First-principles data

Calculations on substitutional C on the B site in cubic BN (charge 0, spin 1/2, about C3v symmetry, nucleus: B with 4 N at 1.55 to 1.60 Å, 2.56 Å from the atom with the most spin, mean of 6 alike) with r2SCAN on HSE06 geometries (remark: this charge is never the stable one) yield a ¹¹B quadrupolar coupling constant CQ of 0.48 MHz and a spin density integrated over the atom's Voronoi cell of 0.010 electrons.